DFT results

LDA run on ordered Cs0.4Na0.2Li0.4Br (space group P1), P1 order (remark: doubtful: it includes the strain energy of another functional's geometry) finished: energy of formation = -1.88 eV/atom
HSE06 run on Rb2SBr4 (space group I4/mmm) finished: mean electron mass = 0.70 m_e
r2SCAN run on MnSn2Te4 (space group C2/m), spins up-up-down finished: net moment = 0.19 μB/atom
PBEsol run on ordered Hf0.5Zr0.5Ta2MoC3 (space group Pm), -0.75% biaxial strain in the (010) plane finished: volume = 12.1 Å³/atom